Simulation summary

At the PET-MAD-S 1.6 (machine-learned potential) level, TiNbO4 in Cmmm (-2.25% [100] uniaxial strain) shows a volume of 10.9 Å³/atom.